Crystal & Case & Method & Remark & Result \\
\hline
reaction Al(C2H5)(Cp)* → Al(Cp)* + C2H5* on Al/Ir-terminated IrAl(110) & - & harmonic transition-state theory on rev-vdW-DF2 & this method missed its lab check on barriers; the barrier may be far too high, as the top wasn't joined to the reactant; no saddle, as the path falls straight to the products & log10 of the backward rate constant in s⁻¹ (300 °C, per site at unit coverages) 4.4 \\
surface reaction SiBrI_ads → SiI_ads + Br_ads on C54-type TiSi2(131) terminated by both Si and Ti atoms (axis convention a < b < c) & - & harmonic transition-state theory on rev-vdW-DF2 & this method missed its lab check on barriers; further bonds break past the saddle & log10 of the backward rate constant in s⁻¹ (300 °C, per site at unit coverages) 7.2 \\
reaction Ru(tmm)(CO)3* → Ru(CH2C(CH)CH2)(CO)3* + H* on Al/Ru-terminated RuAl(110) & tmm: trimethylenemethane & harmonic transition-state theory on r²SCAN+rVV10//rev-vdW-DF2 & the same calculation in rev-vdW-DF2 missed its lab check on barriers; a ligand is bound by another atom than usual; the slab's lower magnetic state isn't used & log10 of the backward rate constant in s⁻¹ (300 °C, per site at unit coverages) -5.2 \\
the reaction NH3* → NH2* + H* on Mo(110) precovered with 2.3 acac per nm² & 1.75 nm² cell, acac: acetylacetonate & harmonic transition-state theory on r²SCAN+rVV10//rev-vdW-DF2 & the same calculation in rev-vdW-DF2 missed its lab check on clean surfaces' barriers; the layer rearranges into a lower form than its reference; the layer has a lower arrangement that the search missed & log10 of the backward rate constant in s⁻¹ (300 °C, per site at unit coverages) -0.4 \\
reaction Hf(CH3O)(MeCp)2N* + H* → Hf(MeCp)2N* + CH3OH* on Hf/N-terminated HfN(100) & - & harmonic transition-state theory on optB88-vdW//rev-vdW-DF2 & the same calculation in rev-vdW-DF2 missed its lab check on barriers; an adsorbate's ring lies on the surface, and has nearly left its metal; a much lower path may exist & log10 of the backward rate constant in s⁻¹ (300 °C, per site at unit coverages) 1.5 \\
reaction Rh(EtCp)(cod)* + O* → Rh(cyclo[C(CHCH3)CHCHCHCH])(cod)* + OH* on Rh(100) & cod: 1,5-cyclooctadiene & harmonic transition-state theory on optB88-vdW//rev-vdW-DF2 & the same calculation in rev-vdW-DF2 missed its lab check on barriers; an adsorbate's ring lies on the surface, and has nearly left its metal & log10 of the backward rate constant in s⁻¹ (300 °C, per site at unit coverages) -10.8 \\
loss of one I atom from adsorbed SiI3OCH(CH3)2 to the Si/Ti-terminated Ti5Si3(0001) surface, leaving SiI2OCH(CH3)2* and I* & - & harmonic transition-state theory on r²SCAN+rVV10//rev-vdW-DF2 & the same calculation in rev-vdW-DF2 missed its lab check on barriers; run without spin, with rev-vdW-DF2's change with spin added; the program warned about an electronic state; it probably has a faster way to split & log10 of the backward rate constant in s⁻¹ (300 °C, per site at unit coverages) -11.0; log10 of the reaction probability per collision from the gas (300 °C) 0.0 \\
reaction CH3* → CH2* + H* on Si-terminated CoSi2(111) precovered with 5.4 CH3 per nm² & simulation cell of 1.12 nm² in the surface plane & harmonic transition-state theory on rev-vdW-DF2 & this method missed its lab check on clean surfaces' barriers; the surface itself rearranges; counts from the reactant's rearranged layer & log10 of the backward rate constant in s⁻¹ (300 °C, per site at unit coverages) 8.5 \\
H2O* + I* -> HI* + OH* step on the Al-terminated Ni2Al3(10-11) slab & - & harmonic transition-state theory on r²SCAN+rVV10//rev-vdW-DF2 & the same calculation in rev-vdW-DF2 missed its lab check on barriers & log10 of the backward rate constant in s⁻¹ (300 °C, per site at unit coverages) 12.1 \\
reaction Mo(cyclo[CCHCHCHCH])(Cp)* → Mo(Cp)* + cyclo[CCHCHCHCH]* on Mo/N-terminated β-Mo2N(001) & - & harmonic transition-state theory on rev-vdW-DF2 & this method missed its lab check on barriers; the saddle has no imaginary mode on a rigid slab; the barrier may be too low, as DFT didn't follow the whole path; the barrier may be far too high, as the path may not begin at the reactant's lowest pose & log10 of the backward rate constant in s⁻¹ (300 °C, per site at unit coverages) 4.3 \\
Si3H8* → SiH3SiH2* + SiH3* on Si-terminated Mo5Si3(110) & - & harmonic transition-state theory on r²SCAN+rVV10//rev-vdW-DF2 & the same calculation in rev-vdW-DF2 missed its lab check on barriers; it probably has a faster way to split; only an estimate, as no saddle converged; a reactant or product has no intact minimum & log10 of the backward rate constant in s⁻¹ (300 °C, per site at unit coverages) -3.7 \\
reaction CuI* + H* → Cu* + HI* on Al-terminated θ-CuAl2(001) precovered with 19.2 H per nm² & simulation cell of 1.46 nm² in the surface plane & harmonic transition-state theory on optB88-vdW//rev-vdW-DF2 & the same calculation in rev-vdW-DF2 missed its lab check on clean surfaces' barriers; the surface itself rearranges; the layer rearranges into a higher form than its reference, and a lower one may exist; the path's real top is probably higher; only an estimate, as no saddle converged & log10 of the backward rate constant in s⁻¹ (300 °C, per site at unit coverages) 8.8 \\
the reaction SiH3Cl* → SiH2Cl* + H* on Ni-terminated δ-Ni2Si(100) (axes b < a < c) precovered with 5.7 CO per nm² & 1.05 nm² cell & harmonic transition-state theory on rev-vdW-DF2 & this method missed its lab check on clean surfaces' barriers; the layer rearranges into a higher form than its reference, and a lower one may exist & log10 of the backward rate constant in s⁻¹ (300 °C, per site at unit coverages) 12.8; log10 of the reaction probability per collision from the gas (300 °C, if the layer doesn't block it) 0.0 \\
the reaction Ir(MeCp)(chd)* → Ir(chd)* + (MeCp)* on Ir(111) precovered with 5.6 CO per nm² & 1.61 nm² cell, chd: 1,3-cyclohexadiene & harmonic transition-state theory on r²SCAN+rVV10//rev-vdW-DF2 & the same calculation in rev-vdW-DF2 missed its lab check on clean surfaces' barriers; DFT didn't follow the whole path & log10 of the backward rate constant in s⁻¹ (300 °C, per site at unit coverages) -20.2 \\
N2H4* + I* → NH2NH* + HI* step on the (111) surface of Cu & - & harmonic transition-state theory on rev-vdW-DF2 & this method missed its lab check on barriers; the path's real top is probably higher; only an estimate, as no saddle converged & log10 of the backward rate constant in s⁻¹ (300 °C, per site at unit coverages) 12.2 \\
the reaction Pt(CH3)2(cod)* → Pt(cyclo[CH2CH2CHCHCH2CHCHCH])(CH3)2* + H* on Pt(111) & cod: 1,5-cyclooctadiene & harmonic transition-state theory on optB88-vdW//rev-vdW-DF2 & the same calculation in rev-vdW-DF2 missed its lab check on barriers; an adsorbate's ring lies on the surface, and has nearly left its metal; it probably has a faster way to split & log10 of the backward rate constant in s⁻¹ (300 °C, per site at unit coverages) 6.0 \\
WOF4* → WOF3* + F* on O-precovered, Si-terminated tetragonal WSi2(112) (12.1 O/nm²) & simulation cell of 1.24 nm² in the surface plane & harmonic transition-state theory on optB88-vdW//rev-vdW-DF2 & the same calculation in rev-vdW-DF2 missed its lab check on clean surfaces' barriers; the surface itself rearranges; the layer rearranges into a higher form than its reference, and a lower one may exist; the barrier may be too high, as the path starts above the reactants' lowest state; may include a further rebuilding of the surface; DFT didn't follow the whole path; an earlier saddle may be higher & log10 of the backward rate constant in s⁻¹ (300 °C, per site at unit coverages) -1.7 \\
reaction Ni(CH3CH(CH2)NC(CH3)NCH(CH3)CH3)(iPr-amd)* → Ni(iPr-amd)* + CH3CH(CH2)NC(CH3)NCH(CH3)CH3* on Ni/Si-terminated NiSi(010) (axes b < a < c) & iPr-amd: N,N'-diisopropylacetamidinate & harmonic transition-state theory on optB88-vdW//rev-vdW-DF2 & the same calculation in rev-vdW-DF2 missed its lab check on barriers; no saddle, as the path falls straight to the products & log10 of the backward rate constant in s⁻¹ (300 °C, per site at unit coverages) -2.5 \\
AlH(CH3)2(ads) → Al(CH3)2(ads) + H(ads) on acac-precovered (2.4 nm⁻²) Al/Ni-terminated NiAl(110) & 1.64 nm² cell, acac: acetylacetonate & harmonic transition-state theory on RPBE//rev-vdW-DF2 & the layer rearranges into a lower form than its reference & log10 of the backward rate constant in s⁻¹ (300 °C, per site at unit coverages) 8.6 \\
reaction Hf(CH3)2Cp2* → Hf(cyclo[CCHCHCHCH])(CH3)2(Cp)* + H* on Si-terminated HfSi(210) (axes b < c < a) & - & harmonic transition-state theory on RPBE//rev-vdW-DF2 & an adsorbate's ring lies on the surface, and has nearly left its metal & log10 of the backward rate constant in s⁻¹ (300 °C, per site at unit coverages) 10.2 \\
elementary step SiH2I2* → SiH2I* + I* on the F-precovered (5.1 per nm²) Si-terminated PtSi(011) surface, axes b < a < c & simulation cell of 1.58 nm² in the surface plane & harmonic transition-state theory on r²SCAN+rVV10//rev-vdW-DF2 & the same calculation in rev-vdW-DF2 missed its lab check on clean surfaces' barriers; the barrier may be too high, as the path starts above the reactants' lowest state; the surface itself rearranges; the layer rearranges into a higher form than its reference, and a lower one may exist & log10 of the backward rate constant in s⁻¹ (300 °C, per site at unit coverages) 3.1; log10 of the reaction probability per collision from the gas (300 °C, if the layer doesn't block it) -10.1 \\
elementary step SiHCl3* → SiHCl2* + Cl* on tetragonal MoSi2(112) (Si termination) with (CH3)3CN pre-adsorbed at 2.4 per nm² & simulation cell of 1.65 nm² in the surface plane & harmonic transition-state theory on optB88-vdW//rev-vdW-DF2 & the same calculation in rev-vdW-DF2 missed its lab check on clean surfaces' barriers; the layer rearranges into a higher form than its reference, and a lower one may exist; the barrier may be too low, as DFT didn't follow the whole path & log10 of the backward rate constant in s⁻¹ (300 °C, per site at unit coverages) -8.3 \\
splitting of surface-bound SiH4 into adsorbed SiH3 and one hydrogen adatom on the silicon-terminated (10-12) face of TaSi2 precovered with 7.9 bromine atoms per square nanometer & simulation cell of 1.53 nm² in the surface plane & harmonic transition-state theory on rev-vdW-DF2 & this method missed its lab check on clean surfaces' barriers; the surface itself rearranges; an adsorbed state may be short-lived; the layer has a lower arrangement that the search missed; the layer rearranges into a higher form than its reference, and a lower one may exist; may include a further rebuilding of the surface; getting through the layer probably has a higher barrier & log10 of the backward rate constant in s⁻¹ (300 °C, per site at unit coverages) 8.1 \\
the reaction SiH2I2* → SiHI2* + H* on Si-terminated Mo3Si(110) precovered with 3.7 PF3 per nm² & 1.35 nm² cell & harmonic transition-state theory on r²SCAN+rVV10//rev-vdW-DF2 & the same calculation in rev-vdW-DF2 missed its lab check on clean surfaces' barriers; the layer rearranges into a higher form than its reference, and a lower one may exist; an adsorbed state may be short-lived; the saddle is mainly another motion than the bond's breaking & log10 of the backward rate constant in s⁻¹ (300 °C, per site at unit coverages) 9.3 \\
reaction CH4* → CH3* + H* on Si-terminated IrSi(011) (axes b < a < c) precovered with 8.9 CH3 per nm² & simulation cell of 1.57 nm² in the surface plane & harmonic transition-state theory on RPBE//rev-vdW-DF2 & the layer has a lower arrangement that the search missed; counts from the reactant's rearranged layer; the top may be too high, as its layer is in a higher form than the reactant's & log10 of the backward rate constant in s⁻¹ (300 °C, per site at unit coverages) 2.0; log10 of the reaction probability per collision from the gas (300 °C, if the layer doesn't block it) -26.9 \\
the reaction Si2H6* → SiH3SiH2* + H* on Co/Si-terminated CoSi(100) precovered with 1.3 iPr-amd per nm² & 1.56 nm² cell, iPr-amd: N,N'-diisopropylacetamidinate & harmonic transition-state theory on r²SCAN+rVV10//rev-vdW-DF2 & the same calculation in rev-vdW-DF2 missed its lab check on clean surfaces' barriers; the slab's lower magnetic state isn't used & log10 of the backward rate constant in s⁻¹ (300 °C, per site at unit coverages) 2.8; log10 of the reaction probability per collision from the gas (300 °C, if the layer doesn't block it) 0.0 \\
AlBrCl3* → AlCl3* + Br* over the clean Al-terminated D023-ZrAl3(110) surface & - & harmonic transition-state theory on RPBE//rev-vdW-DF2 & no saddle, as the path falls straight to the products; a reactant or product has no intact minimum & log10 of the backward rate constant in s⁻¹ (300 °C, per site at unit coverages) 6.2 \\
the reaction cyclo[C(CHCH2)CHCHCHCH]* → cyclo[C(CCH2)CHCHCHCH]* + H* on Ru/Si-terminated CsCl-type RuSi(110) precovered with 14.4 Si per nm² & 0.97 nm² cell & harmonic transition-state theory on optB88-vdW//rev-vdW-DF2 & the same calculation in rev-vdW-DF2 missed its lab check on clean surfaces' barriers; the surface itself rearranges; the barrier may be too high, as the path starts above the reactants' lowest state; the layer rearranges into a higher form than its reference, and a lower one may exist & log10 of the backward rate constant in s⁻¹ (300 °C, per site at unit coverages) 0.5 \\
Al(CH3)3Cl* fragmentation step giving Al(CH3)2Cl* + CH3* on an W(110) slab & - & harmonic transition-state theory on rev-vdW-DF2 & this method missed its lab check on barriers & log10 of the backward rate constant in s⁻¹ (300 °C, per site at unit coverages) 9.7 \\
fragmentation of surface-bound AlH(CH3)2 into AlH(CH3) and CH3 adsorbates on Al-terminated Al3Ta(110) after preadsorption of 5.7 × 10¹⁴ I atoms/cm² & simulation cell of 1.4 nm² in the surface plane & harmonic transition-state theory on rev-vdW-DF2 & this method missed its lab check on clean surfaces' barriers; the layer rearranges into a higher form than its reference, and a lower one may exist; an adsorbed state may be short-lived; only an estimate, as no saddle converged; further bonds break past the saddle & log10 of the backward rate constant in s⁻¹ (300 °C, per site at unit coverages) 11.5 \\
reaction TaH2(NH3)Cp2* → TaH2(NH2)Cp2* + H* on N-terminated ε-TaN(10-11) & - & harmonic transition-state theory on rev-vdW-DF2 & this method missed its lab check on barriers; the saddle is mainly another motion than the bond's breaking & log10 of the backward rate constant in s⁻¹ (300 °C, per site at unit coverages) -10.6 \\
the reaction Ru(PhEt)(chd)* + O* → Ru(cyclo[C(CHCH3)CHCHCHCHCH])(chd)* + OH* on Ru(0001) & PhEt: ethylbenzene, chd: 1,3-cyclohexadiene & harmonic transition-state theory on RPBE//rev-vdW-DF2 & an adsorbate's ring lies on the surface, and has nearly left its metal & log10 of the backward rate constant in s⁻¹ (300 °C, per site at unit coverages) -5.8 \\